First-principles data

## underdense amorphous InGaZnO4 of density 5.24 g/cm³, O atom (bonded to 2 Ga and 1 Zn; 3.11 Å from the defect) at interstitial H (charge +1; as a hydroxyl; nearest metals Ga at 2.4 Å, In at 2.6 Å, Zn at 3.2 Å, Zn at 3.4 Å and Ga at 3.8 Å)
r2SCAN results
remark: such values missed their lab check; a learned potential made the glass; the structure isn't a minimum in HSE06; the sign means little, as η is near 1
NQCC C_Q for ¹⁷O: 5.03 MHz
quadrupolar asymmetry: 0.91